GGA-PBE run on Ta, (110) film, about 9 Å thick finished: DOS near EF (about ±0.2 eV) = 1.318 states/eV per atom
SCAN run on NaCl-type SnAs, Sn_{As}^{0}, 32-atom host supercell, As-rich regime finished: formation energy E_f = 0.46 eV
optB88-vdW run on Zr3CN2 (space group No. 164) finished: DOS near EF (about ±0.2 eV) = 0.296 states/eV per atom
r²SCAN run on Zr5Al2C3 (space group No. 12), V_{Al}^{0}, 30 atoms per supercell finished: DOS near EF (about ±0.4 eV) = 0.373 states/eV per atom